* underdense amorphous InGaZnO4 of density 5.24 g/cm³, Ga atom (neighbours O at 1.80, 1.81, 1.87 and 1.91 Å; nearest metal Zn at 2.81 Å; 4.84 Å from the defect) at an O vacancy holding one H (charge 0; as H on metal; the missing O was bonded to 1 In, 1 Ga and 1 Zn; nearest metals Zn at 2.1 Å, Ga at 2.2 Å, In at 2.3 Å, Zn at 2.8 Å and In at 3.0 Å): HSE06 on r²SCAN geometries (remark: not checked against measurements; a learned potential made the glass; this method's Ga and In couplings were 30 to 70% too small in two measured radicals; the isotropic part lacks core polarization; this form is never the stable one in HSE06) isotropic ⁶⁹Ga hyperfine coupling 51.2 MHz, principal ⁶⁹Ga hyperfine value (smallest in size) 47.9 MHz, principal ⁶⁹Ga hyperfine value (middle in size) 48.3 MHz, principal ⁶⁹Ga hyperfine value (largest in size) 57.4 MHz
* In-Ga-Zn oxide (amorphous, 1:3:2 metal atomic ratio), Ga atom (neighbours O at 1.88, 1.92, 1.93 and 1.96 Å; nearest metal Ga at 2.87 Å; 1.7 Å from the defect) at an O vacancy (charge +1; the missing O was bonded to 2 Ga and 1 Zn; nearest metals Ga at 1.7 Å, Ga at 1.7 Å, Zn at 2.6 Å, Ga at 3.3 Å and Zn at 3.5 Å): HSE06 on r²SCAN geometries (remark: not checked against measurements; a learned potential made the glass; this method's Ga and In couplings were 30 to 70% too small in two measured radicals; the isotropic part lacks core polarization; this form is never the stable one in HSE06) isotropic ⁶⁹Ga hyperfine coupling 322 MHz, principal ⁶⁹Ga hyperfine value (smallest in size) 300 MHz, principal ⁶⁹Ga hyperfine value (middle in size) 304 MHz, principal ⁶⁹Ga hyperfine value (largest in size) 362 MHz
* In-Ga-Zn oxide (amorphous, 1:3:6 metal atomic ratio), Ga atom (neighbours O at 1.83, 1.84, 1.87 and 1.90 Å; nearest metal Zn at 2.96 Å; 2.39 Å from the defect) at interstitial H (charge 0; as H on metal; nearest metals Zn at 1.8 Å, Zn at 1.8 Å, Ga at 2.4 Å, Ga at 2.7 Å and Zn at 3.0 Å): r2SCAN meta-GGA (remark: a learned potential made the glass; the structure isn't a minimum in HSE06; this method's Ga and In couplings were 30 to 70% too small in two measured radicals; the isotropic part lacks core polarization; this form is never the stable one in HSE06) isotropic ⁶⁹Ga hyperfine coupling -35.3 MHz, principal ⁶⁹Ga hyperfine value (smallest in size) -34.8 MHz, principal ⁶⁹Ga hyperfine value (middle in size) -35.5 MHz, principal ⁶⁹Ga hyperfine value (largest in size) -35.7 MHz
* amorphous Ga2O3, Ga atom (neighbours O at 1.84, 1.84, 1.85 and 1.85 Å; nearest metal Ga at 3.00 Å; 4.59 Å from the defect) at an O vacancy (charge +1; the missing O was bonded to 3 Ga; nearest metals Ga at 1.7 Å, Ga at 1.8 Å, Ga at 2.1 Å, Ga at 3.1 Å and Ga at 3.1 Å): HSE06 on r²SCAN geometries (remark: not checked against measurements; a learned potential made the glass; this method's Ga and In couplings were 30 to 70% too small in two measured radicals; the isotropic part lacks core polarization; this form is never the stable one in HSE06) isotropic ⁶⁹Ga hyperfine coupling 116 MHz, principal ⁶⁹Ga hyperfine value (smallest in size) 113 MHz, principal ⁶⁹Ga hyperfine value (middle in size) 114 MHz, principal ⁶⁹Ga hyperfine value (largest in size) 123 MHz
* amorphous gallium-zinc oxide (5:1 Ga:Zn), Ga atom (neighbours O at 1.85, 1.89 and 1.91 Å; nearest metal Ga at 3.04 Å; 1.89 Å from the defect) with the most spin in its sphere at an O vacancy (charge +1; the missing O was bonded to 2 Ga and 1 Zn; nearest metals Ga at 1.9 Å, Ga at 2.0 Å, Zn at 2.5 Å, Ga at 3.0 Å and Ga at 3.2 Å): r2SCAN meta-GGA (remark: not checked against measurements; a learned potential made the glass; this method's Ga and In couplings were 30 to 70% too small in two measured radicals; the isotropic part lacks core polarization; this form is never the stable one in HSE06) isotropic ⁶⁹Ga hyperfine coupling 1979 MHz, principal ⁶⁹Ga hyperfine value (smallest in size) 1918 MHz, principal ⁶⁹Ga hyperfine value (middle in size) 1925 MHz, principal ⁶⁹Ga hyperfine value (largest in size) 2092 MHz
* amorphous gallium-zinc oxide (1:1 Ga:Zn), Ga atom (neighbours O at 1.85, 1.90 and 1.90 Å; nearest metal Zn at 2.89 Å; 1.77 Å from the defect) with the most spin in its sphere at an O vacancy (charge +1; the missing O was bonded to 2 Ga and 2 Zn; nearest metals Ga at 1.8 Å, Ga at 1.8 Å, Zn at 2.3 Å, Zn at 2.4 Å and Zn at 3.5 Å): HSE06 on r²SCAN geometries (remark: not checked against measurements; a learned potential made the glass; this method's Ga and In couplings were 30 to 70% too small in two measured radicals; the isotropic part lacks core polarization; this form is never the stable one in HSE06) isotropic ⁶⁹Ga hyperfine coupling 1993 MHz, principal ⁶⁹Ga hyperfine value (smallest in size) 1930 MHz, principal ⁶⁹Ga hyperfine value (middle in size) 1933 MHz, principal ⁶⁹Ga hyperfine value (largest in size) 2118 MHz
* amorphous gallium-zinc oxide (2:1 Ga:Zn), Ga atom (neighbours O at 1.87, 1.88 and 1.88 Å; H at 1.66 Å; nearest metal Zn at 2.90 Å; 1.66 Å from the defect) at an O vacancy holding one H (charge 0; as H on metal; the missing O was bonded to 2 Ga and 1 Zn; nearest metals Ga at 1.7 Å, Ga at 2.1 Å, Zn at 2.2 Å, Ga at 3.1 Å and Ga at 3.3 Å): HSE06 on r²SCAN geometries (remark: not checked against measurements; a learned potential made the glass; it may ionize in a larger cell; this method's Ga and In couplings were 30 to 70% too small in two measured radicals; the isotropic part lacks core polarization; this form is never the stable one in HSE06) isotropic ⁶⁹Ga hyperfine coupling -51.2 MHz, principal ⁶⁹Ga hyperfine value (smallest in size) -44.2 MHz, principal ⁶⁹Ga hyperfine value (middle in size) -54.3 MHz, principal ⁶⁹Ga hyperfine value (largest in size) -55.3 MHz
* In-Ga-Zn oxide (amorphous, 1:4:1 metal atomic ratio), Ga atom (neighbours O at 1.89, 1.89, 1.92, 2.01 and 2.02 Å; H at 2.14 Å; nearest metal Ga at 2.91 Å; 2.14 Å from the defect) at interstitial H (charge 0; as H on metal; nearest metals Zn at 2.0 Å, Ga at 2.1 Å, Ga at 2.6 Å, Ga at 2.9 Å and Ga at 3.2 Å): HSE06 on r²SCAN geometries (remark: a learned potential made the glass; this method's Ga and In couplings were 30 to 70% too small in two measured radicals; the isotropic part lacks core polarization; this form is never the stable one in HSE06) isotropic ⁶⁹Ga hyperfine coupling -100 MHz, principal ⁶⁹Ga hyperfine value (smallest in size) -93.0 MHz, principal ⁶⁹Ga hyperfine value (middle in size) -103 MHz, principal ⁶⁹Ga hyperfine value (largest in size) -104 MHz